First-principles data

amorphous phase of In-Ga-Zn-O with 5:1:3 cation stoichiometry, Ga atom (bonded to 5 O at 1.88 to 2.01 Å), defect-free quenched configuration #3
functional: LAK on r2SCAN geometries
remark: such values missed their lab check; a learned potential made the glass
⁷¹Ga quadrupole coupling constant (C_Q): -15.5 MHz

a-SiO2 (4.1 OH/nm²), I atom (bonded to Hf; I-Hf 2.69 Å; one of 2 alike) of intact adsorbed HfI4, surface concentration Γ = 0.69 nm⁻²
functional: HSE06 ΔSCF on r2SCAN+rVV10 geometries
remark: its lab check passed, but had no case like this; one small patch, and a learned potential made the glass; the surface is metastable, as it has a lower form
I 3d5/2 BE (vs. E_vac of the adsorbate-free surface, one-point calibration to experiment): 624.75 eV

electron-induced heterolytic cleavage MoCl4I → MoCl3I⁺ + Cl⁻ in the gas phase
functional: CCSD(T)//ωB97X-D3(BJ)
remark: not checked against measurements; some of this molecule's thresholds have a large triples correction
minimum energy thermochemically required for the reaction at 0 K: 6.83 eV

isolated slab with 5 metal-atom layers built from bulk P42/nmc HfO2 in the (101) orientation, H2O adsorbed on both surfaces at 1 per 45 Å² each, indexed to lattice parameters 3.6, 3.6 and 5.2 Å
functional: r2SCAN+rVV10
remark: not checked against measurements
ECN of cation layer 1 from each surface, averaged over the two sides: 5.9
ECN of cation layer 2 from each surface, averaged over the two sides: 6.8
ECN of cation layer 3 from each surface, averaged over the two sides: 6.8

isolated neutral N–Mn atom pair, lowest potential curve found, separated-atom asymptote set to zero
functional: scalar-relativistic ωB97M-V
remark: not checked against measurements
interaction potential at an internuclear distance of 0.125 Å: 8682.8 eV
interaction potential at an internuclear distance of 0.15 Å: 6329.0 eV
interaction potential at an internuclear distance of 0.2 Å: 3628.5 eV
interaction potential at an internuclear distance of 0.25 Å: 2239.4 eV
interaction potential at an internuclear distance of 0.3 Å: 1472.7 eV
interaction potential at an internuclear distance of 0.35 Å: 1021.5 eV

Co-segregated Cu(001)/TiN(001) coincidence interface, one impurity atom per 0.83 nm², near-coincidence match of 13:9 surface cells, in-plane rotation 33.7°, misfit accommodated by straining TiN 1.5% and 1.5%
functional: PBEsol
remark: the same calculation in r2SCAN missed its lab check; an idealized interface, with no sites tried inside the TiN
Rice-Wang change in cleavage work per impurity atom (negative when embrittling), impurity left on the Cu side of the cleaved interface: 0.97 eV

Hf2P (space group Pnnm)
functional: rev-vdW-DF2
remark: not checked against measurements
free energy of formation from the elements (solid Hf + black phosphorus) at 200 °C, harmonic approximation: -1.000 eV/atom
free energy of formation from the elements (solid Hf + black phosphorus) at 300 °C, harmonic approximation: -0.995 eV/atom
free energy of formation from the elements (solid Hf + black phosphorus) at 400 °C, harmonic approximation: -0.990 eV/atom

gaseous Se(nPr)Cl
functional: PBE0-D3(BJ)
R(Se-C), central atom-ligand: 1.946 Å
R(Se-Cl), central atom-ligand: 2.165 Å
q(Se) of the central atom, IAO: 0.25 e
net atomic charge of the central selenium atom by Bader partitioning: 0.38 e

dissociative attachment process e + RuOCl3 → Cl + RuOCl2⁻ in the gas phase
functional: r2SCAN-D4//ωB97X-D3(BJ)
remark: not checked against measurements
minimum energy thermochemically required for the reaction at 0 K: -0.09 eV

antiparallel bilayer of MoSi2N4 in AbBcBbA BaAcAaB stacking, stacking sequence read from the bottom up, capital letters denote anions
functional: optB86b-vdW
remark: not checked against measurements; sensitive to the choice of valence shells
interlayer spacing d (between the facing atomic planes): 2.888 Å

otherwise clean Si0.5Ge0.5(001)-(2×1) strained to the Si lattice constant (−2.0%), reaction Cl* + H* → HCl(g) (recombinative desorption) at the two atoms of one dimer (Ge-Cl and Ge-H), cell cross-section 2.36 nm² parallel to the surface
functional: r2SCAN+rVV10
remark: not checked against measurements; one random arrangement of the alloy; the reference surface relaxed to a lower form
reaction energy to the separated products: 1.87 eV
ΔE(ads. products), pre-desorption reaction energy: 1.64 eV
energy required to desorb the gaseous product: 0.23 eV

single adsorbed iridium atom on (111)-oriented rhodium strained 1.5% in biaxial tension
functional: transition-state theory on RPBE with PBEsol's prefactor
remark: not checked against measurements; functionals disagree on its spin
jump rate per path along the easiest diffusion direction at 25 °C: 1.1e+08 s⁻¹
jump rate per path along the easiest diffusion direction at 100 °C: 8.2e+08 s⁻¹
jump rate per path along the easiest diffusion direction at 250 °C: 8.3e+09 s⁻¹
jump rate per path along the easiest diffusion direction at 400 °C: 3e+10 s⁻¹

reaction Al(CH3)2(Cp)* → Al(CH3)(Cp)* + CH3* on Al-terminated Al3Ta(110)
functional: harmonic transition-state theory on RPBE//rev-vdW-DF2
remark: only an estimate, as no saddle converged
log10 k_fwd (s⁻¹) at 200 °C: 6.5
log10 k_fwd (s⁻¹) at 300 °C: 7.6
log10 k_fwd (s⁻¹) at 400 °C: 8.4
log10 of the reverse rate constant in s⁻¹ at 300 °C, per site at unit coverages: 6.4
common logarithm of the reaction probability per molecule striking the surface from the gas at 300 °C: -10.7

In in place of one Cu atom 1.0 Å below the Al-terminated θ-CuAl2(001) surface, In relaxes off the site
functional: rev-vdW-DF2
z(In) − z(top atoms of clean surface): 1.09 Å
displacement Δr of In from its nominal lattice site: 2.07 Å
shortest d(In–Al): 2.75 Å
net Bader charge of In: -0.57 e
maximal displacement magnitude among host atoms: 0.33 Å

amorphous In-Ga-Zn oxide (In:Ga:Zn = 2:1:1), O atom (bonded to 3 In and 1 Zn; 3.13 Å from the defect) at an O vacancy holding one H (charge +1; as H on metal; the missing O was bonded to 2 In and 2 Zn; nearest metals Zn at 2.0 Å, In at 2.2 Å, In at 2.2 Å, Zn at 2.5 Å and Zn at 3.5 Å)
functional: LAK on r2SCAN geometries
remark: such values missed their lab check; a learned potential made the glass
¹⁷O quadrupole coupling constant (C_Q): 1.36 MHz

a single Mo adatom on Cu(111) with Zr in a quarter of its top layer
functional: r2SCAN+rVV10
remark: not checked against measurements; the added element's arrangement is assumed
minimum activation energy for surface diffusion by hopping: 0.087 eV

amorphous Ga-Zn oxide (Ga:Zn = 1:2), O atom (neighbours Ga at 1.83 Å (which has 4 O), Ga at 1.87 Å (3 O), Zn at 2.07 Å (5 O); 3.2 Å from the defect) at an O vacancy (charge +1; the missing O was bonded to 2 Ga and 2 Zn; nearest metals Zn at 1.7 Å, Ga at 1.8 Å, Ga at 2.2 Å, Zn at 2.9 Å and Ga at 3.6 Å)
functional: r2SCAN
remark: a learned potential made the glass; this form is never the stable one in HSE06
s-orbital spin population in the atom's PAW sphere: 0.004 electrons
p-orbital spin population in the atom's PAW sphere: 0.063 electrons

decomposition SiH2Cl* → SiHCl* + H* over MnP-structured RhSi (011), Si termination, axes b < a < c
functional: rev-vdW-DF2
remark: not checked against measurements
surface reaction energy ΔE, each adsorbate in its own cell: -0.07 eV

slab model of the orthorhombic Pca21 ZrO2 (011) surface (free-standing, 8 cation layers), c as the polar axis, uptake of 1 H2O per surface in a 38 Å² cell
functional: r2SCAN+rVV10
remark: not checked against measurements
energy of the uncleaved crystal above the bulk monoclinic phase (space group P21/c): 34.8 meV per cation

the gas-phase dissociation IrCp(CO)(CNMe) → IrCp(CO) + CNMe, CNMe: methyl isocyanide
functional: PBE0-D3(BJ)//ωB97X-D3(BJ)
remark: not checked against measurements; a ground state's spin is unsure
BDE(0 K): 3.12 eV

the gas-phase dissociative electron attachment e⁻ + CF3CH2CF3 → CF3CH2CF2⁻ + F, parent molecule: 1,1,1,3,3,3-hexafluoropropane
functional: ωB97M-V//ωB97X-D3(BJ)
remark: not checked against measurements
minimum energy thermochemically required for the reaction at 0 K: 3.99 eV

InGaZnO4 in the amorphous phase, In atom (neighbours O at 2.10, 2.10, 2.12, 2.21, 2.29 and 2.40 Å; nearest metal Ga at 2.90 Å), defect-free quenched configuration #5
functional: r2SCAN ΔSCF
remark: not checked against measurements; a learned potential made the glass
In 3d XPS binding energy shift vs. the mean over In atoms in the defect-free film: 0.00 eV

α-PbO2-type TiO2 with 4 Si for Ti in 8 formula units, one quasi-random cell, stress-free
functional: PBEsol
remark: the same calculation in r2SCAN+rVV10 missed its lab check; these methods wrongly put other TiO2 phases below rutile; the α-PbO2-type cell's phonons weren't tested
relative energy (rutile = 0): 5.3 meV per formula unit

F_O in amorphous In-Zn oxide (In:Zn = 2:1), O site with original O–In bond lengths of 2.10, 2.18, 2.26 and 2.26 Å, EF at the CBM, referenced to ½F2 and ½O2
functional: HSE06
remark: a learned potential made the glass; not checked against measurements; one site in one model
formation energy in charge state +1: -1.60 eV

α-Ga2O3 (space group R-3c), Ti on Ga's site, charge +1, no free-carrier scattering, 1e20 defects/cm³, averaged over directions
functional: r2SCAN + T-matrix and Boltzmann transport
remark: this method missed its lab check on dopants that give free carriers
phonon thermal conductivity at 300 K with the defect's mass mismatch but unchanged force constants: 16.2 W/mK

bare (10-10) face of hexagonal wurtzite ZnO, reaction Zn(HCOO)2* + 2 H* (on O) → Zn vacancy holding 2 H + Zn(HCOO)2(g) at a top Zn atom (originally bonded to 3 O), simulation cell with a 1.34 nm² cross-section parallel to the surface
functional: HSE06-D3(BJ)//r2SCAN+rVV10
remark: not checked against measurements; a state may be metastable
energy cost of releasing the etch product from the surface into the gas phase: 3.72 eV

Rh adatom on bare NiAl(110)
functional: transition-state theory on rev-vdW-DF2 with r2SCAN+rVV10's prefactor
remark: the same calculation in r2SCAN+rVV10 missed its lab check on barriers
jump rate per path along the easiest diffusion direction at 25 °C: 16000 s⁻¹
jump rate per path along the easiest diffusion direction at 100 °C: 750000 s⁻¹
jump rate per path along the easiest diffusion direction at 250 °C: 5.9e+07 s⁻¹
jump rate per path along the easiest diffusion direction at 400 °C: 6.6e+08 s⁻¹

pseudomorphic Nb overlayer on bare TiN(111)-Ti
functional: rev-vdW-DF2
remark: the same calculation in r2SCAN+rVV10 missed its lab check on wetting; the program warned about an electronic state; the slab's magnetism may be an artefact
−E_ads per atom for the first monolayer, relative to free atoms (positive = bound): 7.17 eV

heavily doped InP (F-43m) with 3.12% substitution of P by Te ([Te] = 6.1×10²⁰ cm⁻³), ordered neutral dopants, undoped-host lattice (r2SCAN+rVV10), site sym. -43m
functional: r2SCAN
remark: not checked against measurements
interatomic distance from Te averaged over its first nearest neighbors (1NN): 2.843 Å
shift of Te away from its nominal lattice site: 0.00 Å
average nearest-neighbor distance of the replaced atom in the undoped crystal: 2.549 Å

gas-phase reaction WOF4(OMe2) → WOF4 + Me2O
functional: ωB97M-V//PBE0-D3(BJ)
remark: this method missed its lab check
bond dissociation enthalpy (BDE) at 298 K: 88.7 kJ mol⁻¹
reaction Gibbs free energy at 298 K and 1 bar: 43 kJ mol⁻¹
reaction Gibbs free energy at 500 K and 1 bar: 12 kJ mol⁻¹
reaction Gibbs free energy at 700 K and 1 bar: -19 kJ mol⁻¹

(001)-oriented silicon with a clean 2×1 surface, reaction GeH3SiH3(g) → GeH2SiH3* + H* (dissociative adsorption) at the two atoms of one dimer (bare Si and bare Si), calculated in a cell of 2.36 square nanometers
functional: r2SCAN+rVV10
final length of the Ge-Si bond formed in the reaction: 2.38 Å
final length of the H-Si bond formed in the reaction: 1.49 Å

Ru (space group P63/mmc), Hf substituting for Ru at the (10-12) coherent twin boundary
functional: r2SCAN
remark: not checked against measurements
segregation energy E_seg at the fault-plane site with the smaller atomic volume, negative if segregation is favourable: 0.235 eV
E_seg at the most stable site near the fault, negative for binding: -0.911 eV